DFT results

Crystal  Symmetry  Case  Method  Remark  Result  experiment
Tl2S  P-3m1, #164  on the lattice of Tl2Se  optB86b-vdW  without LO-TO splitting  highest Γ-point phonon frequency 143 cm⁻¹  -
MnTiBaP2O  Pmmm, #47  -  HSE  doubtful  mean atomic volume 18.7 A^3/atom  -
CoIrNb  P63/mmc, #194  at 4 GPa  HSE  -  density of states within about 0.2 eV of the Fermi energy 0.508 states/eV per atom  -
Al3Pt4La  R-3m, #166  +1.5% biaxial strain in the (11-20) plane  PET-OMat-S (machine-learned potential)  -  lowest optical-branch frequency at the BZ center (negative for an imaginary mode) 58.42 cm⁻¹  -
In4PBiSb2  R3m, #160  -  r²SCAN  -  enthalpy of formation -0.18 eV atom⁻¹  -
Ta2W2CN3  P3m1  -  PBEsol+SOC  -  density of states within about 0.2 eV of the Fermi energy 0.251 states/eV per atom  -
Rb2AuAgSe2  C2/m  -  r²SCAN  without LO-TO splitting  highest Γ-point phonon frequency 255 cm⁻¹  -
C15 NbCo2  Fd-3m  +3% uniaxial strain along [111], other dimensions held  HSE  without LO-TO splitting  highest Γ-point phonon frequency 370 cm⁻¹  -
AlWNb  I4mm, #107  -  GGA-PBEsol  -  mean atomic volume 16.2 A^3/atom  -
LiGe2H3O5  P1  -  HSE  -  mean atomic volume 12.7 A^3/atom  -
HfLu2MgO6  R-3, #148  -  GGA-PBEsol  without LO-TO splitting  highest Γ-point phonon frequency 665 cm⁻¹  -
RhAg  P-3m1  -  GGA-PBEsol  -  phonon contribution to the basal-plane electrical resistivity at 300 K 10.39 micro-ohm cm; c-axis ρ_e-ph at 300 K 12.99 micro-ohm cm; λ 0.265; electronic mean free path ℓ at 300 K 8.316 nm  -
Pt3AgCa2  R-3m, #166  -  AM05  -  mean atomic volume 18.8 A^3/atom  -
NaSe  P63/mmc, #194  on the lattice of NaS  HSE  -  calculated energy gap 0.00 eV  -
LuFrO2  P63/mmc, #194  -  HSE03+SOC  -  calculated minimum direct band gap 3.988 eV  -
NbNaRb2O4  I-42m, #121  -  SevenNet-l3i5+D3(BJ) (machine-learned potential)  -  second-order elastic constant C11 33.88 GPa; second-order elastic constant C12 28.31 GPa; second-order elastic constant C13 32.46 GPa; second-order elastic constant C33 90.14 GPa; second-order elastic constant C44 -6.93 GPa  -
B4AsP3  Cm, #8  -  HSE  -  calculated energy gap 1.72 eV  -
TiSiC2  P63mc, #186  -  GGA-PBEsol  -  calculated minimum direct band gap 1.005 eV  -
ZnPdBaAs2  I-4m2, #119  -  HISS+SOC  -  calculated energy gap 0.00 eV  -
VY2AsO8  I-4m2, #119  -  GGA-PBEsol  -  average electron effective mass 2.10 m0  -
AlZnSc2  P4/mmm, #123  +3% biaxial strain in the (110) plane, other dimensions held  r²SCAN  -  lowest optical-branch frequency at the BZ center (negative for an imaginary mode) 139.5 cm⁻¹  -
InAu2Y2  Cmmm, #65  -  optPBE-vdW  -  mean atomic volume 24.1 A^3/atom  -
CaO2  Cmcm, #63  -  GGA-PBEsol  without LO-TO splitting  highest Γ-point phonon frequency 897 cm⁻¹  -
BeCdSe2  P-4m2  +1% biaxial strain in the (001) plane  r²SCAN  -  out-of-plane strain normal to (001) -1.039 %  -
SnPdSe3  C2/m, #12  -  revTPSS  doubtful: it includes the strain energy of another functional's geometry  enthalpy of formation -0.30 eV atom⁻¹  -
AgGeSeS2  C2/m, #12  +3% biaxial strain in the (001) plane, other dimensions held  HSE12s  -  calculated energy gap 0.00 eV  -
MoWSr2O8  I-4, #82  -  GGA-PBEsol  -  mean electronic dielectric constant ε_∞ 3.686; directionally averaged long-wavelength refractive index 1.920; double refraction (n_e − n_o) 0.012  -
Cs2Te  Pnma, #62  -  DFT-LDA  -  calculated energy gap 1.74 eV  band gap = 3.2 eV (p-type)
HfHgBr6  R-3, #148  on the lattice of HgHfCl6  GGA-PBEsol  -  average nearest-neighbor distance 2.572 Å; mean Br-site bond distance (CN = 2) 2.635 Å  -
CuCo2MnN  P4/mmm, #123  -  r²SCAN  -  mean atomic volume 10.8 A^3/atom  -
GeBi2Se4  R3m  -  vdW-DF3-opt2  -  enthalpy of formation -0.31 eV atom⁻¹  -
YLaO3  P-6m2, #187  -  DFT-LDA  -  mean atomic volume 19.7 A^3/atom  -